Compound & Space group & Case & Functional & Remark & Result \\
\hline
wurtzite GaN with Zn on 8.33% of the cation sites and Hf on 8.33% of the cation sites & - & (0001) film at +2% biaxial strain, one quasi-random Ga40Zn4Hf4N48 cell & PBEsol & not checked against measurements & stiffened longitudinal acoustic velocity along c 6.86 km/s \\
Ge(111), with one H on each top Ge atom & - & etch step (*Ge)GeH2Cl + HF(g) → *GeH + GeH2ClF(g) (HF breaking the last Ge-Ge back bond), 1.25 nm² cell & r2SCAN+rVV10 & - & length of the new germanium–hydrogen bond in the reaction product 1.54 angstrom \\
reaction Mo(CH$_2$CHCHCH$_2$)$_3$* + O* → Mo(CH$_2$CHCHCH$_2$)$_2$(CH$_2$CHCCH$_2$)* + OH* on the Mo(110) surface & - & - & harmonic transition-state theory on optB88-vdW//rev-vdW-DF2 & the same calculation in rev-vdW-DF2 missed its lab check on barriers; the barrier may be far too high, as the path may not begin at the reactant's lowest pose & 200 °C forward rate constant per site at unit coverages, log10(k/s⁻¹) -11.9; 300 °C forward rate constant per site at unit coverages, log10(k/s⁻¹) -7.5; 400 °C forward rate constant per site at unit coverages, log10(k/s⁻¹) -4.5; log10 k$_b$ (s⁻¹ per site, unit coverages) at 300 °C -0.3 \\
beryllium selenide (BeSe) & F$\bar{4}$3m, #216 & tensile loading in the [110] direction, uniaxial stress state & r²SCAN & - & volume change at 1% tensile strain 0.6 %; volume change at 2.5% tensile strain 1.5 %; volume change at 5% tensile strain 2.8 %; volume change at 7.5% tensile strain 4.1 %; volume change at 10% tensile strain 5.3 %; volume change at 12.5% tensile strain 6.5 % \\
wurtzite aluminum nitride & - & Vac$_{\mathrm{Al}}$-Zn$_{\mathrm{Al}}$ pair, M$_{tot}$ = 3 μ_B at q = -1, M$_{tot}$ = 2 μ_B at q = -2 & r²SCAN & the spin is unsure; the pair isn't bound at some charges; such barriers missed their lab check, and real ones can be far lower & Marcus barrier for hole capture in charge state -2 0.81 eV \\
the gas-phase dissociation CoCp(CO)(OH2) → CoCp(CO) + H2O & - & - & ωB97M-V//ωB97X-D3(BJ) & not checked against measurements; a ground state's spin is unsure & ΔE$_{diss}$(0 K) 0.31 eV \\
monoclinic ZrO2 & P21/c & Al on Zr's site next to Ga on Zr's site, charge -1, spin 1/2, about C1 symmetry, nucleus: Al with 6 O at 1.88 to 2.04 Å, part of the defect, 1.94 Å from the atom with the most spin & HSE06 & this charge is never the stable one & ²⁷Al C$_Q$ 3.88 MHz; EFG asymmetry parameter η 0.51; N↑ − N↓ in the atom's Voronoi cell -0.008 electrons; N$_s$↑ − N$_s$↓ in the atom's PAW sphere -0.003 electrons; p-projected spin magnetization within the atom's PAW sphere -0.004 electrons; d-projected spin magnetization within the atom's PAW sphere -0.001 electrons \\
Al-doped polar orthorhombic ZrO$_2$ (Pca2₁) with Al on 6.25% of cation sites, compensating vacancies on 1.56% of O sites, and the dopants filling adjacent cation planes normal to b in turn & - & stress: 0, cell: Zr$_{30}$Al$_2$O$_{63}$, polarization switching: homogeneous, path: via tetragonal & r2SCAN+rVV10 & not checked against measurements; the path passes a structure below both polar states & transition-state energy for polarization switching, relative to the initial polar state 9.0 meV per formula unit \\
an O vacancy near the interface of amorphous HfO2 on amorphous Al2O3 & - & 0.1 Å into the amorphous Al2O3 from interface 1 & HISS & one site in one model; a metastable level in HSE06; the glass itself may hold the carrier; the same calculation in HSE06 missed its lab check & E$_t$ − E$_v$ (0/-1), a-HfO$_2$ 5.50 eV \\
monoclinic HfO$_2$($\bar{1}$11) hydroxylated to 2.3 bridged and 2.3 terminal OH groups/nm² & - & N atom (in C8H24N4Ta; bonded to 2 C and Ta; one of 3 alike) of the adsorbed product of the step O-H* + Ta(NMe2)5 → O-Ta(NMe2)4* + HNMe2, coverage 0.76 × 10¹⁴ cm⁻² & r2SCAN on r2SCAN+rVV10 geometries & the product may have lower forms & atoms-in-molecules (AIM) charge on N in the ground state -1.25 e; net Bader charge of the core-ionized nitrogen atom, core-hole charge included -1.18 e; screening electrons gained by the adsorbate with the core hole (Bader count, which overstates charge transfer) 0.20; spread of the N 1s initial-state shifts across like atoms (highest minus lowest) 0.47 eV \\
zinc blende GaN with Li on 2.08% of the cation sites and Ti on 4.17% of the cation sites & - & stress-free, one quasi-random Ga45Ti2LiN48 cell & LDA & not checked against measurements & a-axis lattice parameter 4.462 angstrom \\
reaction Rh(CH$_2$CHCH$_2$)(CO)$_2$* + O* → Rh(CH$_2$CHCH$_2$)(CO)* + CO$_2$* on the Rh(100) surface & - & - & rev-vdW-DF2 & this method puts whole depositions too far uphill & reaction energy relative to isolated adsorbed species, without coadsorbate interactions 0.43 eV \\
gas-phase reaction Ru(Me-amd)2 + H2O → Ru(OH)(Me-amd) + HMe-amd & - & Me-amd: N,N'-dimethylacetamidinato & transition-state theory on r2SCAN-D4//PBE0-D3(BJ) & not checked against measurements; the saddle lies below the separated products; the barrier from the reactants' complex may be much higher & log10 of the pseudo-first-order rate constant in s⁻¹ at 100 Pa of co-reactant and 300 °C -1.2; log10 of the pseudo-first-order rate constant in s⁻¹ at 100 Pa of co-reactant and 400 °C 0.4 \\
ZrSiO4 & I41/amd & interstitial H, charge 0, spin 1/2, about C1 symmetry, nucleus: O with 1 Si at 1.61 Å and 2 Zr at 2.21 to 2.22 Å, 2.22 Å from the atom with the most spin & r2SCAN on HSE06 geometries & this charge is never the stable one; in a test radical the isotropic part was over 25% off the all-electron value & ¹⁷O hyperfine coupling (A$_{xx}$ + A$_{yy}$ + A$_{zz}$)/3 2.30 MHz; A$_{dip}$(¹⁷O) (A∥ = A$_{iso}$ + 2A_dip) -1.00 MHz \\
CuAu-I ordered InGaAs2 & P-4m2 & Sn on In's site next to a vacancy of Ga, In and Ga in alternate (001) planes (the real alloy is mostly random), charge -2, atom: Sn with 4 As at 2.59 to 2.65 Å, part of the defect & r²SCAN & - & QTAIM atomic charge of Sn in the ground state 0.77 e \\
amorphous indium-zinc oxide (1:2 In:Zn) & - & O atom (bonded to 1 In and 3 Zn; 3.66 Å from the defect) at interstitial H (charge -1; as H on metal; nearest metals Zn at 1.6 Å, In at 2.2 Å, Zn at 2.4 Å, Zn at 3.1 Å and In at 3.3 Å) & LAK on r2SCAN geometries & such values missed their lab check; a learned potential made the glass; usually not the lowest form at this charge & ¹⁷O QCC (C_Q) 3.53 MHz \\
the reaction NiCp(NO)* → Ni(Cp)* + NO* on Si-terminated NiSi2(111) precovered with 15.6 Si per nm² & - & 1.15 nm² cell & optB88-vdW//rev-vdW-DF2 & this method puts whole depositions too far uphill; the surface itself rearranges & reaction energy relative to isolated adsorbed species, without coadsorbate interactions 0.01 eV \\
gaseous SnH3(OSiMe3) & - & name: trihydrido(trimethylsiloxo)tin & binary-encounter-Bethe (BEB) theory on Hartree-Fock orbitals with an ωB97M-V threshold & this method missed its lab check & maximum total ionisation cross section by electron impact 17.8 Å² \\
clean rutile SnO$_2$(110) slab & - & ordered monolayer of the thiol C7H8S (R-SH → RS* + H*, R = benzyl, H* on a surface anion), coverage 4.66 molecules nm⁻², 2 per surface cell & optB88-vdW on rev-vdW-DF2 geometries & this kind of calculation missed its lab check; sensitive to the slab's thickness; such changes were mostly too negative; may be far off, as the layer closes the slab's gap & surface-dipole contribution to the work function change on coating (vacuum-level step, no band bending) -2.75 eV \\
K interstitial in a-TeO$_2$ & - & q = 0 e, averaged over the simulation cells & r2SCAN+rVV10 on r2SCAN geometries & not checked against measurements; a learned potential made the glass; charge or spin leaves the guest in some cells; a lower path may be missing & overall barrier to travel 10 Å from the most stable position 1.88 eV \\
Al3Sc & Pm-3m & randomly placed Cl atoms on Al sites, 12.0 per 100 lattice sites, or 16% of the Al sites & LDA on PBEsol geometries & many defects may have changed form on relaxing & DOS at E$_F$ 0.44 states/(eV atom) \\
the reaction AlHF* → AlF* + H* on Al-terminated Ni2Al3(10-11) & - & - & rev-vdW-DF2 & - & r(Al···H) of the scissile bond in the transition structure 2.99 angstrom; modulus of the imaginary harmonic frequency of the transition structure on a rigid slab 326 cm⁻¹; zero-point energy correction to the forward activation energy -0.05 eV \\
chlorine-passivated Si$_{0.5}$Ge$_{0.5}$(100)-2×1 surface with a single Cl bonded to every dimer atom & - & etch step (*Ge)GeCl3 → *GeCl + GeCl2(g) (GeCl2 leaving; once the site has reacted with 2 HCl), at the Ge initially bonded to Cl at 2.15, 2.15 and 2.16 Å and to Ge at 2.49 Å, breaking its 2.15 Å and 2.49 Å bonds, 1.22 nm² cell & r2SCAN+rVV10 & this method missed its lab check on barriers; includes the strain of a crowded layer; may include the relief of strain in an etched pit; one random arrangement of the alloy & reverse barrier from the adsorbed products 0.84 eV \\
wurtzite ZnO with Li on 4.17% of the cation sites and compensating vacancies on 2.08% of the O sites & - & σ = 0, single SQS configuration, Zn$_{46}$Li$_2$O$_{47}$ & HSE06 & not checked against measurements & ε$_{11}$^S (static, ⊥ c) 7.93; c-axis static dielectric constant, strain-clamped 8.97 \\
bixbyite indium oxide & - & Sn$_{\mathrm{In}}$-N$_{\mathrm{O}}$ pair, most favourable atomic arrangement for each defect charge & HSE06 & the pair may not be bound; not checked against measurements & ΔE^f (q = +2, E$_F$ = E$_v$, hydrostatic, ΔV/V$_0$ = -1.5%) 24 meV; ΔE^f (q = +2, E$_F$ = E$_v$, hydrostatic, ΔV/V$_0$ = +1.5%) -25 meV; strain-induced change in formation energy of the defect in charge state +2 with the Fermi level at the valence band maximum, most favourable orientation, (001) biaxial strain of -2% -152 meV; strain-induced change in formation energy of the defect in charge state +2 with the Fermi level at the valence band maximum, most favourable orientation, (001) biaxial strain of +2% -151 meV; formation energy at -1% strain under [110] uniaxial stress relative to the unstrained crystal, charge state +2, energetically most favourable orientation, Fermi level at the valence band maximum -69 meV; formation energy at +1% strain under [110] uniaxial stress relative to the unstrained crystal, charge state +2, energetically most favourable orientation, Fermi level at the valence band maximum -56 meV \\
hydroxylated wurtzite ZnO(0001), with 5.6 bridging OH per nm² & - & surface Zn atom (bonded to 4 O; 1.3 Å below the adsorbate-free surface's top heavy atom) beside the adsorbed product of the step OH* + N2H4 → NHNH2* + H2O, coverage 0.92 per nm² & PBEsol ΔSCF on r2SCAN+rVV10 geometries & the slab has an unscreened polarization field; the slab's own field lowers the top's lines by roughly 0.2 eV against the substrate's; the product may have lower forms & Zn 2p3/2 chemical shift referenced to the substrate's own Zn 2p3/2 line 0.61 eV \\
ditungsten carbide (W$_2$C) & P$\bar{3}$1m, #162 & vacancy-mediated Ir diffusion, W-site substitutional–vacancy pair, vacancy also on the W site & r²SCAN & - & QTAIM charge of Ir in the ground-state configuration -0.25 e; local magnetic moment on Ir in the most stable configuration 0 μ_B; ground-state relaxation volume -4.6 Å3; minimum Ir-C distance in the ground state 2.04 angstrom \\
gaseous GaH(NMe2)2 & - & name: bis(dimethylamido)hydridogallium & CCSD(T)//ωB97X-D3(BJ) & not checked against measurements; the ion is at best metastable & adiabatic electron affinity -0.05 eV; vertical photodetachment energy of the anion 1.11 eV \\
the reaction MoOBr* → MoBr* + O* on Si-terminated Mo3Si(110) precovered with 8.9 O per nm² & - & 1.35 nm² cell & r2SCAN+rVV10//rev-vdW-DF2 & the same calculation in rev-vdW-DF2 missed its lab check on clean surfaces' barriers; the surface itself rearranges; the layer has a lower arrangement that the search missed; the layer rearranges into a higher form than its reference, and a lower one may exist & forward activation barrier from the adsorbed reactant 0.70 eV \\
tantalum carbide (TaC) & Fm$\bar{3}$m, #225 & freestanding 0.63 nm thick membrane with (110) surface orientation, made, 4 atomic layers thick, [001] transport direction, T = 300 K & r²SCAN & not checked against measurements & ballistic conductance per unit width at E − E$_F$ = -0.2 eV 5.34 G₀/nm; ballistic conductance per unit width at E − E$_F$ = -0.1 eV 5.31 G₀/nm; ballistic conductance per unit width at E − E$_F$ = +0.1 eV 5.06 G₀/nm; ballistic conductance per unit width at E − E$_F$ = +0.2 eV 4.98 G₀/nm \\
bare GaSb(110) & - & etch step *SbH2 + *SbH → *Sb + SbH3(g) (SbH3 forming from SbH2 and a neighbouring SbH; once the site has reacted with 3 HBr), 1.58 nm² cell & RPBE//r2SCAN+rVV10 & not checked against measurements; other bonds change too; the initial surface may have a lower form; the path doesn't form the gaseous product & reverse barrier from the adsorbed products 0.45 eV \\
short-circuited TiN(111)/AlN(0001)/TiN(111) capacitor with a wurtzite film and Ti-terminated electrodes & - & 8 cation planes thick, rock-salt TiN strained to fit the film, abrupt single-domain model, with 1 N added for each outermost cation at its top interface, at the top electrode & RPBE on r2SCAN+rVV10 geometries & the same calculation in r2SCAN+rVV10 missed its lab check; an electrode reconstructed; includes any change in the interface's bonding & ferroelectric modulation of the electron barrier height (polarisation away from minus towards the electrode) 0.68 eV \\